We ran HSE on one N atom replacing one O atom in a-InGaZnO4 cooled at a rate of 3 K ps⁻¹ (original O-site coordination: 1 Zn + 3 In at 1.97, 2.10, 2.27 and 2.45 Å, respectively) (remark: a learned potential made the glass; not checked against measurements, and a related check on crystals missed; the RPA puts such levels lower in energy; one site in one model) and found that its charge-state transition level (+/-) under the CBM is 0.81 eV.